Simulation summary

* Mg2CuInSe4 in P1, P1 order with 54% unlike pairs: DFT-LDA (remark: doubtful: it includes the strain energy of another functional's geometry) energy relative to the Cm ordering with 46% unlike pairs 16.80 meV/atom
* SrMg3PbN4 in P-1, P1 atomic arrangement with 27% mixed pairs: B1WC (remark: doubtful: it includes the strain energy of another functional's geometry) energy relative to the Cm ordering with 46% unlike pairs -6.469 meV/atom
* PbCd2ZnSe4 in P1, Cm order with 54% unlike pairs: DFT-LDA (remark: doubtful: it includes the strain energy of another functional's geometry) energy relative to the Cm ordering with 46% unlike pairs -18.23 meV/atom